First-principles data

Task: estimate the r2SCAN ΔSCF on r2SCAN+rVV10 geometries result for a C atom (in C6H19N3OTa; bonded to 3 H and N; one of 6 alike) of the adsorbed product of the step O-Ta(NMe2)4* + H2O → O-Ta(NMe2)3(OH)* + HNMe2 (earlier: Ta(NMe2)5 binds at O-H and loses NMe2 as HNMe2) on hydroxylated monoclinic HfO2(-111), with 2.3 terminal OH and 2.3 bridging OH per nm² (coverage 0.76 per nm²) (remark: not checked against measurements; the product may have lower forms).
Answer: ΔEb C 1s relative to C bonded to 3 H and N in PDMAT vapor -0.18 eV, initial-state part of the C 1s shift (relative to C bonded to 3 H and N in gaseous Ta(NMe2)5) 0.71 eV and final-state (screening) part of the C 1s shift (relative to C bonded to 3 H and N in gaseous Ta(NMe2)5) -0.89 eV

Task: estimate the PBEsol ΔSCF on r2SCAN+rVV10 geometries result for a C atom (bonded to 3 H and C; one of 6 alike) of intact adsorbed SiH2(NHtBu)2 on H_fcc/Ru(0001) at θ_H = 1 (coverage 0.63 per nm²) (remark: not checked against measurements; at best metastable, as a reacted form is lower; the hole is probably overscreened in this small cell; a charge-transfer final state, so the main line may lie higher).
Answer: core-level C 1s binding-energy shift (relative to C bonded to 3 H and C in gaseous SiH2(NHtBu)2, after adding the adsorbate-free surface's work function) -0.19 eV

Task: estimate the r2SCAN ΔSCF on r2SCAN+rVV10 geometries result for a C atom (in C11H24N3Zr; bonded to 3 H and N; C-N 1.45 Å; one of 2 alike) of reacted ZrCp(NMe2)3 (turned into C11H24N3Zr (with H from the slab, on O)) on Si(100)-(2×1), with one OH and one H on each dimer, and every OH on the same side of the row (coverage 0.85 per nm²) (remark: not checked against measurements; the surface is metastable, as it has a lower form; other products may be lower).
Answer: XPS chemical shift of C 1s relative to carbon bonded to 3 H and N in gaseous cyclopentadienyl tris(dimethylamino)zirconium -1.48 eV and initial-state part of the C 1s shift (relative to C bonded to 3 H and N in gaseous ZrCp(NMe2)3) 0.16 eV

Task: estimate the HSE06 ΔSCF on r2SCAN+rVV10 geometries result for a C atom (in C8H21HfN2S; bonded to 3 H and C; one of 4 alike) of the adsorbed product of the step O-Hf(NEt2)3* + H2S → O-Hf(NEt2)2(SH)* + HNEt2 (earlier: Hf(NEt2)4 binds at O-H and loses NEt2 as HNEt2) on α-cristobalite SiO₂(101) surface with 4.9 single silanol groups per nm² (coverage 0.61 per nm²) (remark: not checked against measurements; the product may have lower forms).
Answer: core-level C 1s binding-energy shift (relative to C bonded to 3 H and C in gaseous Hf(NEt2)4) -0.16 eV

Task: estimate the HSE06 ΔSCF on r2SCAN+rVV10 geometries result for a C atom (in a molecule with no bond to the surface; bonded to 3 H and C) of intact adsorbed butanal on hydroxylated α-Al2O3(0001), with 15.3 bridging OH per nm² (coverage 0.73 per nm²) (remark: not checked against measurements).
Answer: core-level C 1s binding-energy shift (relative to C bonded to 3 H and C in gaseous butanal) -0.97 eV

Task: estimate the RPBE ΔSCF on r2SCAN+rVV10 geometries result for a C atom (bonded to 3 H and O) of intact adsorbed OCH3 on bare Cu(111) (coverage 1.14 per nm²) (remark: not checked against measurements).
Answer: work-function-corrected C 1s binding energy shift vs. C with 4 bonded H neighbours in CH₄ vapour (Φ of the adsorbate-free surface added) -0.41 eV